Calculated properties

GLLB-SC predicts that a two-dimensional (2D) nanosheet of Hf2ZrS6 (-0.75% in-plane biaxial strain) (remark: doubtful) has a CBM effective mass of 0.46 m0. CHGNet 0.3.0 (machine-learned potential) gives ordered Ga0.5Al0.5N (P3m1, No. 156) (biaxially strained by +1% in the (0001) plane) a V/N of 11.3 A^3/atom.